{"compound": "MgGeN2", "space_group": "I-42d, no. 122", "method": "r²SCAN", "n (E ⊥ c)": 2.146, "refractive index for light polarized along the c axis": 2.227}
{"compound": "In4SiS4", "space_group": "Cc, no. 9", "method": "r²SCAN", "RI for light linearly polarised in the direction θ = 69° (from z), φ = 180° (from x)": 3.122, "RI for light linearly polarised in the direction θ = 21° (from z), φ = 0° (from x)": 3.286, "refractive index n_b (E ∥ b)": 3.617}